DFT results

## α-V2O5 [Pmmn], (100) surface, 7.1 Å film
r2SCAN+D3(BJ) results
surface energy per unit area: 0.66 J/m²

## Ir1 Ru2 Sc3(10-10) surface [#164], 7.8 Å slab
HSEsol results
remark: doubtful: it includes the strain energy of another functional's geometry
surface energy per unit area: 2.52 J/m²

## Ga3 Ge2 La3 Pd1(10-10) surface [#189], 12.5 Å slab
MACE-MPA-0 (machine-learned potential) results
surface energy per unit area: 0.79 J/m²

## LaRu2B2 [Fddd], (010) surface, 9.1 Å film
GGA-PBEsol results
surface energy per unit area: 2.14 J/m²